Calculated properties

r2SCAN run on Si(111) contacted by IrSi, with segregated Al finished: energy per unit interface area = 0.61 J m-2
r2SCAN run on InGaAs2(001) contacted by HfSi2 finished: energy per unit interface area = 0.16 J m-2
r2SCAN run on 3C-SiC(110) contacted by Ni3Ge finished: energy per unit interface area = 2.15 J m-2
r2SCAN run on 3C-SiC(001) contacted by Ca finished: energy per unit interface area = 1.03 J m-2
r2SCAN run on HfRh on In2AsP(110) finished: energy per unit interface area = 0.25 J m-2
r2SCAN run on diamond(001) contacted by MoRh3 finished: energy per unit interface area = 3.51 J m-2
r2SCAN run on Ag3In on AlGaN2(0001) finished: energy per unit interface area = 1.12 J m-2
r2SCAN run on Si(111) contacted by RuAl finished: energy per unit interface area = 0.26 J m-2
r2SCAN run on In2AsP(001) contacted by Sb finished: energy per unit interface area = 0.45 J m-2
r2SCAN run on β-Ga2O3(-201) contacted by HfGe2 finished: energy per unit interface area = -2.11 J m-2
r2SCAN run on YSb on AlGaN2(0001) finished: energy per unit interface area = 0.83 J m-2
r2SCAN run on In2AsP(110) contacted by Tb finished: energy per unit interface area = -3.45 J m-2
r2SCAN run on CdSe(0001) contacted by LaSn3 finished: energy per unit interface area = -0.37 J m-2
r2SCAN run on TiCr2 on AlGaAs2(110) finished: energy per unit interface area = 0.52 J m-2
r2SCAN run on Si(110) contacted by Mo3Si, with segregated Bi finished: energy per unit interface area = 1.44 J m-2
r2SCAN run on AlAs(110) contacted by Au2Ga finished: energy per unit interface area = 0.46 J m-2